Simulation summary

monoclinic NpBiBr6 (C2/m, #12) was studied in r²SCAN+rVV10, where its conduction-band effective mass at 2° from [10−1] equals 0.30 m_0, its electron effective mass along b equals 6.4 m_0 and its conduction-band effective mass at 2° from [101] equals 6.5 m_0.
Within r²SCAN+rVV10, LaAt2Br (Cmcm) is found to have an EFG tensor eigenvalue V_zz for Br of -11.9 ×10²¹ V/m², a bromine electric field gradient (EFG) asymmetry parameter of 0.11, a Br quadrupolar coupling magnitude of 89.0 MHz and a maximum bromine nuclear quadrupole resonance (NQR) frequency of 44.6 MHz.